{"formula": "ordered Sc0.2Ga0.8N", "sg": "Cmc21", "case": "bands: hse06, direction: fastest, kelvin: 300, field: 100, length: 50", "xc": "ensemble Monte Carlo (on r2SCAN's valleys corrected by HSE06)", "maximum drift velocity of electrons [10⁷ cm/s]": 2.32, "field at which electrons reach 90% of their maximum velocity [kV/cm]": 140, "field at the electrons' peak velocity [kV/cm]": 210, "fall of the electrons' velocity between the field of its maximum and twice that field [%]": 44, "drift velocity of electrons at 100 kV/cm [10⁷ cm/s]": 1.86, "mean energy of electrons at 100 kV/cm [eV]": 0.083}